Calculated properties

## Al–Ti co-doped polar o-phase Hf<sub>0.5</sub>Zr<sub>0.5</sub>O<sub>2</sub> (Pca2_1) with Al on 6.25% and Ti on 3.12% of cation sites, compensated by vacancies on 1.56% of O sites, at zero stress, one Zr<sub>15</sub>Hf<sub>14</sub>Al<sub>2</sub>TiO<sub>63</sub> SQS realization, spatially uniform switching, roles of polar and spacer layers exchanged
r²SCAN results
remark: not checked against measurements
barrier height for polarization switching: 31.9 meV per formula unit
energy difference between the reversed and initial states at fixed dopant positions: 19.0 meV per formula unit
spontaneous polarization P<sub>s</sub> (half the switched charge along c): 36.9 μC/cm²

## gas-phase dissociation ScCl2(NMe2) → ScCl(NMe2) + Cl
CCSD(T)//ωB97X-D3(BJ) results
remark: not checked against measurements
BDE at 0 K: 5.44 eV

## α-cristobalite SiO2(101) with 4.9 single silanols per nm², reaction Ga-O-H* + Sn(NMe2)4 → Ga-O-Sn(NMe2)3* + HNMe2 (next cycle's ligand exchange; following O-H* + GaMe3 → O-GaMe2* + CH4 and then O-GaMe2* + H2O → O-GaMe(OH)* + CH4 and then O-GaMe(OH)* + H2O → O-Ga(OH)2* + CH4; the grafted Ga is bonded to one O and one OH of the surface), 1.63 nm² cell
r²SCAN+rVV10 results
remark: this method missed its lab check on barriers; a barrierless path may exist; a lower path may exist; the starting surface has a lower form
reaction barrier with respect to the adsorbed initial state: 0.40 eV
barrier height measured from the separated reactants: -1.63 eV
activation barrier for the reverse reaction, starting from the adsorbed products: 1.09 eV
overall energy barrier including desorption (largest rise from any state to a subsequent one): 1.27 eV

## α-Al2O3 in R-3c, Te on O's site, net spin 0 μB at charge +6 and 1 μB at charge +5
HSE06 results
remark: it has rearranged away from the named sites; the same atoms are lower as another defect; an unsure charge correction; such values missed their lab check
photoluminescence linewidth at 0 K for recombination of a conduction-band electron with the defect in charge state +6: 0.71 eV

## 4H-SiC in P63mc, S on C's site next to a vacancy of Si, on the hexagonal site of C and the quasi-cubic site of Si, net spin 2 μB at charge 0 and 1 μB at charge -1
HSE06 results
remark: the spin is unsure
configuration coordinate displacement ΔQ for the 0/-1 transition: 0.79 amu^½ Å
maximum atomic displacement between charge states 0 and -1: 0.07 Å

## monoclinic HfO2 in P21/c, Mg on Hf's site next to W on Hf's site, charge -2, spin 1, about C1 symmetry, nucleus: O with 1 Hf at 1.99 Å, 1 W at 2.00 Å and 1 Mg at 2.03 Å, 2.0 Å from the atom with the most spin
r²SCAN on HSE06 geometries results
¹⁷O NQCC: -2.31 MHz
integrated spin magnetization in the atom's Voronoi volume: 0.051 electrons

## the reaction SiH3OC(CF3)(CHC(CF3)(O))* → hfac* + SiH3* on Ir(111), hfac: hexafluoroacetylacetonate
harmonic transition-state theory on rev-vdW-DF2 results
remark: this method missed its lab check on barriers; the path may rise further; it probably has a faster way to split; only an estimate, as no saddle converged; further bonds break past the saddle
log10 of the forward rate constant in s⁻¹ at 200 °C: 10.6
log10 of the forward rate constant in s⁻¹ at 300 °C: 10.9
log10 of the forward rate constant in s⁻¹ at 400 °C: 11.1
log10 of the site-normalized backward rate constant in s⁻¹ at unit coverages, 300 °C: -5.2
log10 of the reaction probability per incident gas molecule at 300 °C: -5.4

## clean (110) facet of InAs, etch step *In + *AsH2 + HBr(g) → *In-Br + AsH3(g) (HBr turning AsH2 into AsH3; once the site has reacted with 2 HBr), 1.57 nm² supercell
HSE06-D3(BJ)//r²SCAN+rVV10 results
remark: not checked against measurements
ΔE<sub>ads</sub> prior to reaction (< 0 when bound): -0.62 eV
ΔE (separated reactants → separated products): -0.47 eV
ΔE<sub>rxn</sub> (separated reactants → separated products, best site found): -0.78 eV
adsorbed product complex energy with respect to the isolated reactants: -0.54 eV

## amorphous In-Ga-Zn-O (In:Ga:Zn = 3:2:1), O atom (bonded to 3 In at 2.00 to 2.14 Å), melt-quench model no. 6, without defects
r²SCAN with semicore states results
remark: such values missed their lab check; a learned potential made the glass
¹⁷O C_Q: 3.54 MHz

## gas-phase protolysis WH2Cp2 + CH3C(O)OH → WH2(CH3C(O)O)Cp + CpH
r²SCAN-D4//ωB97X-D3(BJ) results
remark: the same calculation in ωB97M-V missed its lab check on activation energies
Δ‡H at 298 K (singlet PES, referenced to separated reactants): 126.1 kJ/mol

## pristine monoclinic ZrO<sub>2</sub>(-111), C atom (bonded to 2 H and 2 C; one of 2 alike) of intact adsorbed BuSH, θ = 0.75 nm⁻²
PBEsol ΔSCF on r²SCAN+rVV10 geometries results
remark: its lab check passed, but had no case like this; at best metastable, as a reacted form is lower
C 1s binding energy (referenced to the vacuum level of the adsorbate-free surface, calibrated to one measured line): 289.89 eV

## reduction half-reaction of [PtCl(OH)<sub>5</sub>]²⁻ in aqueous solution, [PtCl(OH)<sub>5</sub>]²⁻ + 2 H⁺ + 2 e⁻ → [PtCl(OH)<sub>3</sub>]²⁻ + 2 H<sub>2</sub>O
ωB97M-V/C-PCM//B3LYP-D4 with no outer waters results
remark: the same calculation in ωB97M-V/SMD missed its lab check
standard reduction potential on the SHE scale: 0.93 V

## gas-phase oxidative addition TaHCp2 + N2H4 → TaH(NH2)2Cp2
transition-state theory with Eckart tunneling on r²SCAN-D4//ωB97X-D3(BJ) results
remark: the same calculation in ωB97M-V missed its lab check on rates; needs a change of spin, so may be far slower; may be far slower at low pressure; a path in another spin may be far faster; strong spin-orbit coupling is left out
log₁₀ k<sub>∞</sub> at 100 °C (triplet PES, k<sub>∞</sub> in cm³ molec⁻¹ s⁻¹): -26.9
log₁₀ k<sub>∞</sub> at 200 °C (triplet PES, k<sub>∞</sub> in cm³ molec⁻¹ s⁻¹): -25.0
log₁₀ k<sub>∞</sub> at 300 °C (triplet PES, k<sub>∞</sub> in cm³ molec⁻¹ s⁻¹): -23.4
log₁₀ k<sub>∞</sub> at 400 °C (triplet PES, k<sub>∞</sub> in cm³ molec⁻¹ s⁻¹): -22.0

## amorphous Ga-Zn oxide (Ga:Zn = 1:2), Zn atom (bonded to 4 O; 2.71 Å from the defect) at interstitial H (charge -1; as a hydroxyl; nearest metals Zn at 2.4 Å, Zn at 2.4 Å, Zn at 2.7 Å, Zn at 2.9 Å and Ga at 3.3 Å)
r²SCAN results
remark: such values missed their lab check; a learned potential made the glass; metals trap two of the electrons, and in HSE06 such forms are almost never as stable as charge +1; includes a lasting rearrangement of the glass
⁶⁷Zn quadrupolar coupling constant C_Q: 27.5 MHz
EFG tensor asymmetry: 0.70

## zinc-blende SiGe, P<sub>Ge</sub>–Sb<sub>Si</sub>, an ordered alloy, charge +1, spin 1/2, about C3v symmetry, nucleus: Ge with 4 Si at 2.39 to 2.40 Å, 8.19 Å from the atom with the most spin, mean of 3 alike
DD-PBE0 on HSE06 geometries results
integrated spin magnetization in the atom's Voronoi volume: 0.015 electrons

## Zn impurity at the coincidence interface of (110)-oriented Mo and (0001)-oriented Ti, one solute atom per 1.05 nm², with Ti strained 1.4% and -0.6% to fit a 15:14 surface-cell match at 0.4° rotation
r²SCAN results
remark: not checked against measurements; an idealized interface, with no sites tried inside the Ti; the partner has distorted; may depend strongly on the coverage
energy change on moving the solute from a substitutional site in bulk Mo to the most stable segregation site: -1.12 eV

## Cu in Fm-3m, Rh randomly substituted for Cu, mean over directions with stationary atoms, 2.9 defects for every 100 sites of the host lattice
LDA + Kubo-Greenwood on PBEsol geometries results
residual (zero-temperature) resistivity: 9.7 μΩ·cm
ρ<sub>res</sub>/c (c = defect concentration): 3.4 μΩ cm per % of sites

## Pt–ring bond cleavage in Pt(cyclo[C(CH<sub>2</sub>)CHCHCHCH])(CH<sub>3</sub>)<sub>3</sub>* on Pt(111) to give adsorbed Pt(CH<sub>3</sub>)<sub>3</sub> and adsorbed cyclo[C(CH<sub>2</sub>)CHCHCHCH]
r²SCAN+rVV10//rev-vdW-DF2 results
remark: this method puts whole depositions too far uphill; an adsorbate's ring lies on the surface, and has nearly left its metal
surface reaction energy ΔE, each adsorbate in its own cell: -1.35 eV

## amorphous oxide of Ga and Zn in the atomic ratio 5:1, Ga atom (bonded to 4 O; 3.10 Å from the defect) at interstitial H (charge -1; as H on metal; nearest metals Ga at 1.7 Å, Zn at 1.7 Å, Ga at 3.0 Å, Ga at 3.1 Å and Ga at 3.2 Å)
r²SCAN results
remark: not checked against measurements; a learned potential made the glass; usually not the lowest form at this charge; includes a lasting rearrangement of the glass; without the cell's charged background, about 0.2 eV higher per unit of positive charge; with the core hole its sign may differ
initial-state contribution to the Ga 1s binding energy shift from the average over Ga atoms in the defect-free film: -0.67 eV
initial-state contribution to the Ga 1s binding energy shift, referenced to the same atom with no defect present: -0.10 eV

## Ni(CO)<sub>4</sub>* → Ni(CO)<sub>3</sub>* + CO* on Si-terminated NiSi<sub>2</sub>(111) with 5.2 CH<sub>3</sub> nm⁻² preadsorbed, 1.15 nm² surface supercell
rev-vdW-DF2 results
remark: this method missed its lab check on clean surfaces' barriers
barrier height from the adsorbed reactant to the transition state: 0.55 eV

## Ti in P6<sub>3</sub>/mmc, free-standing (0001) nanofilm (thickness 3.01 nm), 13 atomic layers thick, [11-20] transport at 300 K, states projected onto atom-centered spheres
r²SCAN results
remark: magnetic here, unlike the bulk, perhaps spuriously; functionals differ widely on its moments
layer-resolved ballistic conductance fraction (layer 1 from the top): 7.3 %
layer-resolved ballistic conductance fraction (layer 2 from the top): 7.1 %
layer-resolved ballistic conductance fraction (layer 3 from the top): 7.8 %
layer-resolved ballistic conductance fraction (layer 4 from the top): 7.4 %
layer-resolved ballistic conductance fraction (layer 5 from the top): 8.2 %
layer-resolved ballistic conductance fraction (layer 6 from the top): 8.0 %

## CaNiIn<sub>4</sub> in Cmcm
RPBE + Boltzmann transport results
remark: the same calculation in r2SCAN missed its lab check
phonon-limited electrical resistivity along a at 373 K: 16.2 μΩ·cm
ρ<sub>ph</sub> along the b axis at 373 K: 28.6 μΩ·cm
phonon-limited electrical resistivity along c at 373 K: 23.1 μΩ·cm
direction-averaged phonon-limited resistivity at 373 K: 21.4 μΩ·cm

## Si(100)-(2×1), with one H on each dimer atom, one impact of a neutral 50 eV Ar atom, incident at 55° from the normal, on a line that passes 1.07 Å from H 1.4 Å above the top and 1.85 Å from Si at the top, slab at 0 K, at the moment of the greatest force on the projectile
r²SCAN molecular dynamics results
remark: one trajectory, not a mean
F<sub>projectile</sub>: 39.9 eV/Å
separation between the projectile and its nearest Si neighbour: 1.50 Å
projectile depth coordinate measured from the host's highest atom (positive into the solid): -0.08 Å
E<sub>k</sub>(projectile): 17.41 eV

## amorphous oxide of In and Zn in the atomic ratio 2:1, O atom (bonded to 3 In and 1 Zn; 2.99 Å from the defect) at two interstitial H from a split H2 (charge 0; as one H on metal and a hydroxyl; the metals nearest to either H are Zn at 1.6 Å, Zn at 2.4 Å, In at 2.5 Å, Zn at 2.6 Å and In at 2.7 Å)
HSE06 on r²SCAN geometries results
remark: such values missed their lab check; a learned potential made the glass; the sign means little, as η is near 1
¹⁷O C_Q: -1.62 MHz

## the aqueous cleavage of the Si-O bond of Si(OH)3-OAs(OH)2 (a cluster model of arsenic-doped oxide) by HF with HCl, 3 further explicit waters, etchant at 1 mol/L, its parts already together, associative path
ωB97M-V/SMD//B3LYP-D4 results
remark: this method missed its lab check; in ωB97M-V/SMD it lies below a neighboring minimum, so is no barrier from that side
G<sub>rel</sub> of the 2nd TS (H transfer, 25 °C, reference: reactants at infinite separation): 26.0 kJ/mol
relative Gibbs energy of the third transition state (hydrogen transfer, 25 °C, separated reactants = 0): 28.5 kJ/mol

## h-BN, Al<sub>B</sub> center, at the measured lattice, charge -1, spin 1/2, about Cs symmetry, nucleus: Al with 3 N at 1.78 to 1.79 Å, part of the defect, 2.42 Å from the atom with the most spin
HSE06 results
remark: this charge is never the stable one
aluminum-27 nuclear quadrupole coupling eQV_zz/h: 9.55 MHz
asymmetry parameter of the electric-field-gradient (EFG) tensor: 0.25
integrated spin magnetization in the atom's Voronoi volume: 0.242 electrons
l = 0 projected spin population in the atom's PAW sphere: 0.042 electrons
site-projected net spin of p character (PAW sphere): 0.069 electrons
N<sub>d</sub>↑ − N<sub>d</sub>↓ in the atom's PAW sphere: 0.014 electrons

## the reaction Ni(CH2CHCH2)2* → Ni(CH2CHCH2)* + CH2CHCH2* on Al/Ni-terminated NiAl(110) precovered with 12.8 Al per nm², 0.94 nm² cell
RPBE//rev-vdW-DF2 results
remark: the surface itself rearranges; the top lies below the separated reactants or products
barrier height from the adsorbed reactant to the transition state: -0.04 eV
transition-state energy relative to the gas-phase reactant: -0.88 eV

## amorphous In-Ga-Zn-O (In:Ga:Zn = 2:1:1), O atom (bonded to 1 In and 2 Ga; 3.87 Å from the defect) at an O vacancy with one H 2.3 Å away (charge -1; as H on metal; the missing O was bonded to 1 In, 1 Ga and 1 Zn; the metals nearest to the vacant site are Ga at 1.6 Å, In at 1.8 Å, Zn at 2.6 Å, Zn at 2.9 Å and Ga at 3.4 Å)
r²SCAN results
remark: not checked against measurements; a learned potential made the glass; metals trap two of the electrons, and in HSE06 such forms are almost never as stable as charge +1; without the cell's charged background, about 0.2 eV higher per unit of positive charge; with the core hole its sign may differ
initial-state contribution to the O 1s binding energy shift from the average over O atoms in the defect-free film: 0.10 eV
initial-state contribution to the O 1s binding energy shift, referenced to the same atom with no defect present: 0.03 eV

## amorphous InGaZnO4 of low density (5.53 g/cm³), O atom (bonded to 1 In, 1 Ga and 2 Zn; 2.74 Å from the defect) at two interstitial H from a split H2 (charge 0; as one H on metal and a hydroxyl; the metals nearest to either H are Zn at 1.6 Å, Ga at 2.4 Å, Zn at 2.5 Å, Ga at 2.6 Å and Zn at 2.7 Å)
r²SCAN results
remark: such values missed their lab check; a learned potential made the glass
¹⁷O C_Q: -3.21 MHz
EFG tensor asymmetry: 0.59

## surface reaction HCHO_ads → HCO_ads + H_ads on Rh(111) with 11.9 × 10¹⁴ cm⁻² of preadsorbed F, 1.01 nm² surface supercell
harmonic transition-state theory on rev-vdW-DF2 results
remark: this method missed its lab check on clean surfaces' barriers; the barrier may be too high, as the path starts above the reactants' lowest state; only an estimate, as no saddle converged
log10 of the forward rate constant in s⁻¹ at 200 °C: -0.2
log10 of the forward rate constant in s⁻¹ at 300 °C: 2.1
log10 of the forward rate constant in s⁻¹ at 400 °C: 3.8

## the gas-phase dissociative electron attachment e⁻ + BCl2(NEt2) → BCl(NEt2) + Cl⁻
CCSD(T)//ωB97X-D3(BJ) results
remark: not checked against measurements
thermochemical reaction threshold ΔE(0 K): 1.63 eV

## Li interstitial in a-Ni<sub>55</sub>W<sub>45</sub>, largest interstitial voids as initial sites, relaxed, arithmetic mean over sites
RPBE on r²SCAN geometries results
remark: not checked against measurements; a learned potential made the glass; other atoms move most in some hops; some hops end in hardly any well
transition-state solution energy for the easiest hop, relative to bulk lithium: 2.32 eV